{"compound": "CdSnTe2", "space_group": "#99", "method": "r2SCAN+rVV10", "volume [Å³/atom]": 32.9}